Calculated properties

non-crystalline HfO2 with 6.7 surface OH groups per square nanometer, reaction O-H* + Si2H6 → O-SiH2(SiH3)* + H2, 1.19 nm² surface unit cell | r2SCAN+rVV10 (remark: this method missed its lab check on barriers; one patch of a glass that a learned potential made) | surface reaction barrier starting from the adsorbed state 0.79 eV | ETS relative to the separated reactants 0.19 eV